Compound; Space group; Method; Remark; Net moment [μB/atom]
Ho4Ir7Ge6; Im-3m; r²SCAN; 4f moments left out; 0.00